Simulation summary

Formula  Symmetry  Theory  Static dielectric constant κ
BaZrN2  I-42d  DFT (PBEsol)  16.8